Calculated properties

compound, symmetry, method, result
orthorhombic Tl4InP3S3, "Pmm2, no. 25", PET-OMat-S (machine-learned potential), heat of formation 0.01 eV atom⁻¹
rhombohedral Rb4CdP2, "R-3m, no. 166", GGA-PBEsol, bulk modulus B0 16 GPa